Simulation summary

At the PBEsol level, K$_3$LiO$_2$ [Pn-3m, cubic] (remark: doubtful: the cell and its end members may not have kept one structure) shows a ΔH$_{mix}$ relative to Li$_2$O (Fm-3m) and K$_2$O (Fm-3m) of 234.1 meV atom⁻¹.